an SnS-type monolayer of SiGeSe2 (Si and Se above, Ge and Se below), uniform polarization reversal at fixed lattice, at the transition state; r²SCAN+rVV10 (remark: not checked against measurements); shortest Ge-Se distance (Ge with 5 neighbors): 2.48 Å; longest Ge-Se distance (Ge with 5 neighbors): 3.44 Å; shortest Si-Se distance (Si with 5 neighbors): 2.38 Å; longest Si-Se distance (Si with 5 neighbors): 3.37 Å